Calculated properties

Q: What does r²SCAN+rVV10 give for hexagonal ScB₂(112̄0) on a monoclinic AlGa₃N₄(010) [wurtzite (11-20)] substrate (remark: this method failed a lab check: work of separation)?
A: The interfacial work of separation is 2.89 J/m².

Task: estimate the r²SCAN+rVV10 result for Cu(001) in contact with WSi₂(001) (molybdenum disilicide structure).
Answer: interfacial work of separation 3.46 J/m², work of adhesion (lesser of the work of separation and twice the metal surface energy) 3.46 J/m², Young–Dupré contact angle 45 degrees and interfacial spacing d 1.56 angstrom

Task: estimate the r²SCAN+rVV10 result for cubic LaSb(100) on a trigonal Te(101̄0) substrate (remark: this method failed a lab check: work of separation).
Answer: interfacial work of separation 0.63 J/m²

Task: estimate the r²SCAN+rVV10 result for tetragonal InGaAs₂(100) [zincblende (110)] on a cubic pyrochlore Ca₂Nb₂O₇(110) substrate.
Answer: interfacial work of separation 0.40 J/m², shortest interfacial contact distance 1.93 angstrom and interface dipole potential step ΔV 1.53 eV

Task: estimate the r²SCAN+rVV10 result for antifluorite Rh₂P(111) on a NaCl-type PaN(111) substrate.
Answer: interfacial work of separation 4.44 J/m², shortest interfacial contact distance 2.46 angstrom and Φ(Rh₂P) − Φ(PaN) 1.52 eV

Q: What does r²SCAN+rVV10 give for hexagonal GaS(0001) on a tetragonal KAgO(110) substrate?
A: The interfacial work of separation is 0.26 J/m², the shortest interfacial contact distance is 3.26 angstrom and the interface dipole potential step ΔV is 0.79 eV.

Task: estimate the r²SCAN+rVV10 result for orthorhombic TiSi(110) on a cubic HfW₂(100) substrate.
Answer: interfacial work of separation 4.32 J/m², shortest interfacial contact distance 2.35 angstrom and Φ(TiSi) − Φ(HfW₂) -0.03 eV

Q: What does r²SCAN+rVV10 give for C54 RuAl₂(101) on an orthorhombic CaBr₂(100) substrate?
A: The interfacial work of separation is 0.37 J/m², the shortest interfacial contact distance is 2.55 angstrom and the interface dipole potential step ΔV is -0.69 eV.

Task: estimate the r²SCAN+rVV10 result for Ibam Ba2ZnBi2(010) on P63mc CdS(11-20).
Answer: interfacial work of separation 0.90 J/m², shortest interfacial contact distance 2.95 angstrom and interface dipole potential step ΔV -2.41 eV

Q: What does r²SCAN+rVV10 give for rock-salt NbN(100) on a hexagonal Co(0001) substrate?
A: The interfacial work of separation is 2.64 J/m², the shortest interfacial contact distance is 2.49 angstrom and the Φ(NbN) − Φ(Co) is -1.92 eV.

Q: What does r²SCAN+rVV10 give for trigonal PtS₂(0001) on an InSe(0001) (P6̄m2) substrate?
A: The interfacial work of separation is 0.24 J/m², the shortest interfacial contact distance is 3.45 angstrom and the interface dipole potential step ΔV is 0.06 eV.

Q: What does r²SCAN+rVV10 give for P63/mmc MoSe2(0001) on Pnna BiNbO4(010)?
A: The interfacial work of separation is 0.26 J/m², the shortest interfacial contact distance is 3.44 angstrom and the interface dipole potential step ΔV is 0.02 eV.